Calculated properties

We ran GGA-PBE on W3Ag (space group No. 10) and found that its lattice constant a is 5.353 Å, its lattice constant b is 4.501 Å, its lattice constant c is 5.606 Å, its density is 16.65 g/cm³, its mean distance to the nearest neighbour is 2.681 Å and its β of the conventional cell is 103.1 °.

We ran GGA-PBE on Al4NAs3 (space group No. 160) and found that its volume is 20.1 Å³ per atom.

We ran GGA-PBEsol on In2GaSb2Bi (space group Imm2) (-4.5% uniaxial strain along [001]) and found that its volume is 33.2 Å³ per atom.

When Sb2GaP2As (space group P3m1) is calculated with PBE+D3(BJ) (remark: doubtful: it includes the strain energy of another functional's geometry), the formation energy is 0.18 eV per atom.